Computed values

CoPtNi3 [R3m] by PBEsol => net magnetic moment μ 0.80 Bohr magnetons per atom
V2CrCo [P4/mmm], (110) surface, 6.1 Å film by r2SCAN (remark: doubtful) => electronic density of states near the Fermi level (within about 0.2 eV) 1.009 states/eV per atom, spin polarization ratio near the Fermi energy -21.81 %, largest local magnetic moment (spin contribution) 2.550 Bohr magnetons
intermetallic Ir4Ni [R-3m], Cu_Ni, 1 in 7 by PBEsol => electronic density of states near the Fermi level (within about 0.4 eV) 1.104 states/eV per atom
HgZn4S2Te3 [Cm] by HSE06 => unit-cell parameter a 13.98 angstrom, cell parameter along the b axis 4.193 angstrom, lattice parameter c 10.29 angstrom
intermetallic Ba2CdBi2 [Cmc2_1], (1 0 0) face, 7.5 Å film by HSEsol => electron affinity (EA) 3.20 eV
ordered TaW0.5Mo0.5 [P4mm], (1 1 0) face, 6.8 Å film by r2SCAN => electronic density of states near the Fermi level (within about 0.2 eV) 0.968 states/eV per atom
intermetallic TiW [Pmmn], V_W[0] (next to 4 Ti and 4 W), 32-atom cell by r2SCAN => average outward breathing displacement of the defect's nearest neighbours -0.138 angstrom, maximum change in position of a host atom 0.616 angstrom
sodium lithium tungsten oxide Na3LiWO5 [P-1], (1 0 0) face, 10.4 Å film by GAM (remark: doubtful: it includes the strain energy of another functional's geometry) => γ_surf 0.85 J/m^2